Computed values

[r2SCAN meta-GGA] hexagonal MgFe₂Ni₃Sb₃ (P6₃mc): volumetric mass density = 7.08 g/cm³, decomposition energy ΔE_d (compound minus competing phases) = 210 meV atom⁻¹, E_coh = 3.68 eV per atom, electronic density of states at the Fermi level N(E_F) = 0.42 per eV per atom
[r²SCAN+U] CuCo2FeO5 (P21): calculated VBM–CBM gap = 0.1 eV
[DFT-LDA] FeRh3Bi12 (R-3): compression modulus = 86 GPa
[r2SCAN meta-GGA] orthorhombic DyPtAu (Cmcm), (1 3 0) facet: electron work function = 3.9 eV
[r2SCAN meta-GGA] Nb4As3 (Cmcm), (112) surface: surface energy per unit area = 1.7 J m⁻²
[r2SCAN meta-GGA] tetragonal Ti₄FeCoRh₄Sn₄ (P4̄2m): atomic volume = 17 Å^3/atom
[r2SCAN meta-GGA] Pt3AlO2 (R-3m): atomic volume = 12 Å^3/atom
[r2SCAN meta-GGA] orthorhombic Ru₃Sn (Pmmn): E_f = 0.1 eV per atom